DFT results

Experimentally, NaF (Fm-3m) has a band gap of 11.0 eV. Calculations on NaF (P6_3/mmc) with HSE06 yield a calculated energy band gap of 8.3 eV.
Calculations on CsAsCl4 (P-1) with r2SCAN+rVV10 yield a calculated energy band gap of 2.5 eV.
With HSE06, we obtain for NaPO3NH3 (P6_3) a calculated energy band gap of 7.1 eV.
With HSE06, we obtain for TlNa5O4 (P2_12_12) a calculated energy band gap of 2.3 eV.